At the DFT-r2SCAN level, AlHf3C (space group #63) shows a C11 of 299 GPa, a C12 of 94.0 GPa, a C13 of 83.7 GPa, a C22 of 237 GPa, a C23 of 80.6 GPa and a C33 of 311 GPa.

According to DFT-r2SCAN, RhMoTiHf (space group #99) has a C11 of 245 GPa, a C12 of 188 GPa, a C13 of 123 GPa, a C33 of 314 GPa, a C44 of 61.3 GPa and a C66 of 66.2 GPa.